Computed values

When monoclinic SmCrO4Cl (C2/m) is calculated with HSE06 (remark: 4f levels left out), the calculated energy band gap is 2.59 eV.